According to DFT (r2SCAN), Ca2 O6 Pt1 Rh1 [C2/m] (remark: may be too low, without LO-TO splitting) has an ω_max of 668 cm⁻¹.